DFT results

Compound, Symmetry, Theory, Remark, Energy of mixing from TiTe and HfTe in the P-6m2 structure [meV/atom]
Hf5TiTe6, P-62m, r2SCAN-L, doubtful: it includes the strain energy of another functional's geometry, 3.307